Calculated properties

Q: What does DD-RSH-CAM give for Na replacing Mg in MgSe₄Zn₃ (#215) (atomically ordered alloy)?
A: The d_min(Na–Se), q = +1 is 2.70 angstrom, the Na displacement from the ideal lattice site, charge state +1 is 0.57 angstrom, the d_min(Na–Se), q = 0 is 2.66 angstrom and the Na displacement from the ideal lattice site, charge state 0 is 0.20 angstrom.